clean monoclinic HfO2(-111) surface, C atom (bonded to 2 O and C, and to O of the surface) of intact adsorbed acetic acid, 0.76 nm⁻² coverage by r²SCAN+rVV10 (remark: at best metastable, as a reacted form is lower) => C-O bond length (min) 1.33 angstrom, d_max(C–O) 1.55 angstrom, C–C bond length 1.51 angstrom, length of the C-O bond to the substrate 1.40 angstrom, z coordinate relative to the highest non-hydrogen atom of the slab without adsorbate 1.0 angstrom
am-SiO2 with a surface OH concentration of 4.1 per nm², C atom (in a molecule with no bond to the surface; bonded to 2 O and C) of intact adsorbed CF3COOH, 0.69 nm⁻² coverage by r²SCAN+rVV10 (remark: one small patch, and a learned potential made the glass; the surface is metastable, as it has a lower form) => C-O bond length (min) 1.21 angstrom, d_max(C–O) 1.31 angstrom, C–C bond length 1.55 angstrom, z coordinate relative to the highest non-hydrogen atom of the slab without adsorbate -0.8 angstrom
Si(100)-(2×1):H,OH with one of each on every dimer and all OH along the same edge of the row, C atom (in C3H6O2; bonded to 2 O and C, and to Si of the surface) of reacted EtCOOH (inserted into a surface Si-Si bond), 0.85 nm⁻² coverage by r²SCAN+rVV10 (remark: other products may be lower) => C-O bond length (min) 1.39 angstrom, d_max(C–O) 1.44 angstrom, C–C bond length 1.52 angstrom, length of the C-Si bond to the substrate 1.98 angstrom, z coordinate relative to the highest non-hydrogen atom of the slab without adsorbate 0.0 angstrom